When Nb2WMo2 (I4/mmm, #139) is calculated with PET-OMat-S (machine-learned potential), the enthalpy of formation is -0.07 eV atom⁻¹.